CrGeTe$_{4}$ in Imma
functional: r2SCAN+rVV10
Cr local moment: 2.88 μB
Ge local moment: 0.03 μB

HgInVCl$_{6}$ in C2
functional: r2SCAN+U+rVV10
nearest-neighbour V–Cl distance: 2.38 Å
nearest-neighbour In–Cl distance: 2.51 Å
nearest-neighbour Hg–Cl distance: 3.55 Å

K$_{3}$VCl$_{6}$ in P2$_{1}$/c
functional: r2SCAN+U+rVV10
net magnetic moment μ: 0.20 μB per atom

HfTi$_{2}$B$_{6}$ in P6/mmm
functional: r²SCAN
V/N: 9.0 Å^3/atom

Sc$_{8}$SnSb$_{5}$ in I$\bar{4}$
functional: r²SCAN
Sn local moment: -0.08 μB

Ni$_{7}$Pd in P$\bar{6}$m2
functional: r²SCAN
closest Ni–Ni contact distance: 2.43 Å
nearest-neighbour Ni–Pd distance: 2.49 Å

Sc$_{4}$AgAl$_{3}$ in P4/mmm
functional: r²SCAN
formation energy per atom: -0.42 eV atom⁻¹

Cu3Ag in C2/m
functional: r²SCAN
number of electrons in occupied 3d states per Cu atom: 9.8
centroid of the occupied Cu 3d PDOS (E$_{F}$ = 0): -2.79 eV
number of electrons in occupied 4d states per Ag atom: 9.8
centroid of the occupied Ag 4d PDOS (E$_{F}$ = 0): -5.31 eV